Calculated properties

crystal	method	remark	BDE(0 K) [eV]
gas-phase dissociation ZnMe(NiPr2) → ZnMe + NiPr2	r2SCAN-D4//ωB97X-D3(BJ)	not checked against measurements	2.91
gas-phase dissociation ZnEt(NH2) → ZnEt + NH2	B2GP-PLYP-D3(BJ)//ωB97X-D3(BJ)	not checked against measurements	3.53